Computed values

Crystal, Symmetry, Case, Theory, Work function [eV]
TaWMo2Si8, Cmm2, "(010) surface, 11.8 Å film", r2SCAN+rVV10, 4.6